Computed values

compound  space group  functional  result
hexagonal ScAlCO  P63mc  r2SCAN meta-GGA  refractive index for light polarized perpendicular to the c axis 2.777; n_c 2.377
triclinic BGGSe  P1  r2SCAN meta-GGA  index of refraction (polarization at polar angle 48° from z, azimuth −119° from x) 2.525; index of refraction (polarization at polar angle 82° from z, azimuth 144° from x) 2.547; index of refraction (polarization at polar angle 43° from z, azimuth 46° from x) 2.637
Ag2SiSe3  Cmc21  r2SCAN and r2SCAN+rVV10  refractive index for light polarized along the a axis 2.683; refractive index for polarisation parallel to the b-axis 2.733; n_c 2.851
ScGeTaO6  P42nm  r2SCAN meta-GGA  refractive index for light polarized perpendicular to the c axis 2.109; n_c 2.219
orthorhombic Ag2AsOF5  Imm2  r2SCAN meta-GGA  refractive index for light polarized along the a axis 1.514; refractive index for polarisation parallel to the b-axis 1.553; n_c 1.554
trigonal ZrSeS  P3m1  r2SCAN meta-GGA  refractive index for light polarized perpendicular to the c axis 3.384; n_c 2.374
rhombohedral HgAsP  R3m  r2SCAN and r2SCAN+rVV10  refractive index for light polarized perpendicular to the c axis 3.841; n_c 3.247
ScGa7N8  Cm  r2SCAN meta-GGA  index of refraction (polarization at polar angle 0° from z, azimuth 180° from x) 2.359; refractive index for polarisation parallel to the b-axis 2.361; refractive index for light polarized along the a axis 2.385
LaAl3(BO3)4  R32  r2SCAN meta-GGA  refractive index for light polarized perpendicular to the c axis 1.802; n_c 1.725
hexagonal W2Se3S  P-6m2  r2SCAN meta-GGA  refractive index for light polarized perpendicular to the c axis 3.774; n_c 2.475
tetragonal magnesium phosphide MgP2  P43212  r2SCAN meta-GGA  refractive index for light polarized perpendicular to the c axis 2.685; n_c 2.492
γ-triphosphorus pentanitride  -  r2SCAN meta-GGA  refractive index for light polarized along the a axis 2.299; refractive index for polarisation parallel to the b-axis 2.188; n_c 2.103